Simulation summary

TaNi2Al3 (space group P4/mmm, No. 123)
functional: r2SCAN
computed VBM–CBM gap: 0.00 eV

BaCd3O4 (space group Cmmm, No. 65)
functional: r2SCAN
highest Γ-point phonon frequency of the simulation cell: 537.5 cm-1

pyroxene-type BiGaO3
functional: r2SCAN
remark: without LO-TO splitting
highest Γ-point phonon frequency: 738 cm-1

HfSe2 (space group P6_3mc, No. 186)
functional: LDA
computed VBM–CBM gap: 0.18 eV
expt.: HfSe2 (phase not stated): band gap 1.13 eV (single crystal, 298 K, indirect, E perpendicular to c, optical transmission)

Pb3SeTe2 (space group P-3m1, No. 164)
functional: HSE06
a-axis lattice constant: 7.838 Å
unit-cell edge length b: 4.525 Å
lattice parameter c: 11.09 Å
mass density: 8.073 g/cm^3
average nearest-neighbor distance: 3.178 Å
average bond length from Se to its 6 closest atoms: 3.114 Å

CsRbLi2Zn2O4 (space group C222, No. 21), [001] axis strained uniaxially by +1%
functional: r2SCAN
longest center-to-vertex distance in the Cs coordination polyhedron: 3.842 Å
average lateral strain: -0.215 %

CsPbTlCl6 (space group P312, No. 149)
functional: LDA
remark: doubtful: it relaxed to a cell whose proportions differ from the given one's by over 8%
second-order elastic constant C33: 7.95 GPa
second-order elastic constant C44: 6.76 GPa
Poisson's ratio νH in the Hill approximation: 0.400
polycrystalline longitudinal sound velocity: 1.942 km s⁻¹
isotropic aggregate VS: 0.793 km s⁻¹
θD from the mean sound velocity: 82.81 K

Zr6GaSb (space group Pm-3)
functional: PBEsol
average volume per atom: 20.8 A^3/atom

BaCuBiTe3 (space group P2_1/m, No. 11)
functional: r2SCAN
remark: doubtful
harmonic mean of the directional hole effective masses: 0.924 mₑ

Zn2Sn2Sb3P (space group C2, No. 5)
functional: r2SCAN
average volume per atom: 29.0 A^3/atom

La2AgSi (space group Pmmm, No. 47)
functional: optB88-vdW
formation energy: -0.42 eV/atom

NbVAl2 (space group I4/mmm, No. 139)
functional: MS2
remark: doubtful: it includes the strain energy of another functional's geometry
formation energy: -0.28 eV/atom

CsScTe2 (space group R-3m, No. 166)
functional: SevenNet-l3i5 (machine-learned potential)
second-order elastic constant C44: 13.97 GPa
Poisson's ratio νH in the Hill approximation: 0.309
polycrystalline longitudinal sound velocity: 3.031 km s⁻¹
isotropic aggregate VS: 1.594 km s⁻¹
θD from the mean sound velocity: 159.1 K

SrHfO3 (space group R3c, No. 161), same cell size and shape as CaHfO3
functional: DD-RSH-CAM
computed VBM–CBM gap: 7.20 eV
expt.: unstrained SrHfO3 (cubic perovskite, Pm-3m): band gap 6.1 eV

MnCu2Ga (space group Fm-3m, No. 225)
functional: HSEsol
average volume per atom: 13.1 A^3/atom

LaPdCuGa (space group R3m, No. 160)
functional: r2SCAN+rVV10
average DOS within approximately ±0.2 eV of the Fermi level: 0.630 states/eV per atom
mean Fermi velocity ⟨vF⟩: 4.570 10⁵ m/s

LaAgCdAs2 (space group P3m1), on the lattice of LaAgCdP2
functional: PBEsol
lowest Γ-point phonon frequency excluding acoustic modes (imaginary reported as negative): 70.22 cm-1

Mg2Al2S3Te2 (space group P-3m1, No. 164), (0001) plane strained biaxially by -2.4%
functional: optB86b-vdW
average volume per atom: 23.1 A^3/atom

Ga2Al2BSb5 (space group R3m, No. 160)
functional: PBEsol
θD from the mean sound velocity: 279.4 K

Ca5VO6 (space group C2/m), -2% uniaxial strain along [010]
functional: HSE06
remark: not the ground state
lowest Γ-point phonon frequency excluding acoustic modes (imaginary reported as negative): 183.8 cm-1

NbMoN (space group P4/nmm, No. 129), (001) plane strained biaxially by -2%
functional: PBEsol
average DOS within approximately ±0.2 eV of the Fermi level: 0.271 states/eV per atom
total energy per atom referenced to zero strain: 21.73 meV per atom
avg. in-plane stress (+ = tension): -14.74 GPa

KNaAl2Si2 (space group P4mm)
functional: r2SCAN
formation energy: -0.14 eV/atom

Sc2InAlN4 (space group R-3m)
functional: PET-OMAD-S (machine-learned potential)
average volume per atom: 10.8 A^3/atom

BaP3 (space group C2/m), +3% biaxial strain in the (100) plane
functional: r2SCAN
average volume per atom: 25.8 A^3/atom